DFT results

[r2SCAN+rVV10] OsHgCl6 in No. 15: electron effective mass = 22.00 m0
[r2SCAN] NdNaP4O12 in No. 14: heat of formation = -2.64 eV/atom
[r2SCAN] Pt6RhCo5 in No. 71: mean atoms-in-molecules (AIM) basin volume for Co = 10.0 Å^3, mean atoms-in-molecules (AIM) basin volume for Rh = 14.0 Å^3, mean atoms-in-molecules (AIM) basin volume for Pt = 16.7 Å^3
[r2SCAN] Co2Nb3Si in No. 227: incompressibility = 203 GPa
[r2SCAN] Ba2Mg3Al in R-3m: Mg NQCC (absolute value) = 0.913 MHz, highest Mg NQR frequency = 0.251 MHz, zz component of the Al electric-field-gradient tensor in its principal axis system = 1.57 ×10²¹ V/m², aluminum electric field gradient (EFG) asymmetry parameter = 0.00, Al NQCC (absolute value) = 5.58 MHz, highest Al NQR frequency = 1.67 MHz
[r2SCAN] InLiRbF5 in No. 15: heat of formation = -2.98 eV/atom
[r2SCAN] Sn2Mg5Sr in No. 71: heat of formation = -0.30 eV/atom
[r2SCAN+rVV10] C6H8N6 in No. 15: electron effective mass = 4.30 m0